DFT results

With r2SCAN with a full core hole, we obtain for a random O atom in amorphous In-Ga-Zn-O (In:Ga:Zn = 1:3:6) (defectless) (remark: such values missed their lab check; a learned potential made the glass) a center of gravity of the O K-edge absorption from 528 to 548 eV (mean of the 7 sites coordinated to 1 In, 1 Ga and 2 Zn, with 1 eV broadening, energy scale calibrated to the measured ZnO peak) of 538.56 eV, an E$_{centroid}$ (O K-edge XAS, 528–548 eV, 1 eV broadening, calibrated to expt. ZnO peak, avg. of the 3 sites bonded to 1 In + 2 Zn) of 538.30 eV, an E$_{centroid}$ (O K-edge XAS, 528–548 eV, 1 eV broadening, calibrated to expt. ZnO peak, avg. of the 6 sites bonded to 1 In + 3 Zn) of 538.65 eV and a 3-site mean of the normalised first moment M$_{1}$/M$_{0}$ of the O K-edge XAS for absorbers bonded to 4 Zn (528–548 eV integration window, 1 eV broadening, calibrated against the measured ZnO peak) of 538.61 eV.
With r2SCAN with a full core hole, we obtain for a random O atom in amorphous In-Ga-Zn oxide (In:Ga:Zn = 1:4:1) (defect-free) (remark: such values missed their lab check; a learned potential made the glass) a center of gravity of the O K-edge absorption from 528 to 548 eV (mean of the 3 sites coordinated to 1 In, 2 Ga and 1 Zn, with 1 eV broadening, energy scale calibrated to the measured ZnO peak) of 538.59 eV and a center of gravity of the O K-edge absorption from 528 to 548 eV (mean of the 4 sites coordinated to 1 In, 1 Ga and 1 Zn, with 1 eV broadening, energy scale calibrated to the measured ZnO peak) of 538.63 eV.